When Sn$_{2}$C$_{3}$ (R3m) is calculated with PET-MAD-S 1.6 (machine-learned potential), the E$_{form}$ is 1.3 eV per atom.